Calculated properties

Calculations on RbGeH3 in P21/m with PET-OMat-S+D3(BJ) (machine-learned potential) yield a Debye temperature from elastic constants of 218.9 K. Calculations on monoclinic Pb4Cd2Te5Se in C2/m, no. 12 with PET-MAD-S 1.6 (machine-learned potential) yield a Debye temperature from elastic constants of 162.4 K.